Ga3NPAs (P3m1), Sn substituting for As, 1 in 4 by PBEsol -> lattice constant a 3.680 Å, unit-cell parameter c 9.323 Å, average bond length at the dopant site (4 nearest neighbors) 2.554 Å, volume change per atom 1.788 %
m-zirconium dioxide, (001) surface plane, 10.4 Å film by PET-OMAD-S (machine-learned potential) -> γ_surf 1.50 J/m² [lab value: ZrO2 (monoclinic, P21/c): mean surface energy 1.9 J/m² (surface enthalpy, derived from calorimetric data)]
K3Cl2Br (P-3m1, trigonal), neutral Cl-on-Br antisite, 36-atom cell, from the pure elements by MACE-MPA-0 (machine-learned potential) -> energy of formation -0.36 eV
ordered In0.5Al0.5Sb0.5As0.5 (P3m1, trigonal), (11-20) surface plane, 19.7 Å film by PBEsol -> E_vac − E_CBM 4.46 eV
Al2NP (R3m) by r2SCAN (remark: doubtful: it includes the strain energy of another functional's geometry) -> E_f -0.83 eV/atom
Al2BAs3 (P3m1, trigonal), neutral Al monovacancy (site 2 of 2), 24-atom cell by PBEsol -> average outward movement of the atoms coordinating the defect site -0.284 Å, largest atomic shift in the host crystal 0.354 Å
rhodium metal (Rh), film, in (111) orientation,, about 11 Å thick, with Ir for the outermost Rh by PBEsol -> ⟨d_NN⟩ 2.656 Å, height difference Δz between the highest and lowest atoms 8.672 Å, distance from a substituted site to the nearest host atom in the film 2.651 Å
pyrite-type platinum diantimonide, neutral Sb-on-Pt antisite, 48-atom cell by r2SCAN -> average outward movement of the atoms coordinating the defect site 0.204 Å, largest atomic shift in the host crystal 0.206 Å
TaNb2C3 (Immm, orthorhombic) by WC -> DOS within ~0.2 eV of E_F 0.327 states/eV per atom
zinc-blende cadmium oxide, (110) surface plane, 9.0 Å film by MACE-MPA-0 (machine-learned potential) -> γ_surf 0.72 J/m² [lab value: CdO (Fm-3m): mean surface energy 0.5 J/m² (rough surface enthalpy from heat of dissolution of powder, heat of solution calorimetry)]
KRbAgAlF6 (F-43m, cubic) by PET-MAD-S 1.6 (machine-learned potential) -> volume 14.9 Å^3/atom
Si6CN7 (P1, triclinic), middle pair by PET-OMat-S (machine-learned potential) -> defect–defect interaction energy (negative if attractive) -0.129 eV
ordered HfS1.5Se0.5 (Cm, monoclinic), atomically thin sheet, 1 layer by MACE-MPA-0+D3(BJ) (machine-learned potential) -> E_f -1.52 eV/atom
VNiP (F-43m, cubic), (110) surface plane, 3.8 Å film by PBE (remark: doubtful: it includes the strain energy of another functional's geometry) -> γ_surf 1.56 J/m²
YAlO3 (R-3c), (11-20) surface, 10.5 Å film by PBEsol -> γ_surf 1.44 J/m²
ordered Ga0.25Al0.75 (P21/m, monoclinic), (100) surface plane, 13.3 Å film by PBE -> γ_surf 0.63 J/m²
ordered Ta0.75Nb0.25S2, atomically thin sheet by PBEsol (remark: doubtful) -> DOS within ~0.4 eV of E_F 0.596 states/eV per atom
WReO6 (P4/mbm), Nb substituting for W, 1 in 4 by PBEsol -> lattice constant a 5.340 Å, unit-cell parameter c 7.607 Å, average bond length at the dopant site (6 nearest neighbors) 1.956 Å, volume change per atom 0.541 %
3C-aluminum nitride, (110) surface plane, 20.1 Å film by PBEsol -> γ_surf 2.43 J/m²
dinickel germanide (Ni2Ge) (P63/mmc, hexagonal), (11-20) surface plane, 4.0 Å film by PBEsol -> DOS within ~0.2 eV of E_F 1.064 states/eV per atom
bcc potassium, (111) surface plane, 10.5 Å film by PBE (remark: doubtful: it includes the strain energy of another functional's geometry) -> γ_surf 0.13 J/m² [lab value: K (bcc, Im-3m): mean surface energy 0.149 J/m²]
WSiGe (Pmmn, orthorhombic) by PBE (remark: doubtful: it includes the strain energy of another functional's geometry) -> E_f -0.07 eV/atom
NaSr2O6Cl (Fm-3m, cubic) by PBEsol -> lattice constant a 7.728 Å
C15 TaCo2 (Fd-3m, cubic), Zn at the Co position, 1 in 16 by PBE -> lattice constant a 6.741 Å, average bond length at the dopant site (6 nearest neighbors) 2.408 Å, volume change per atom 0.936 %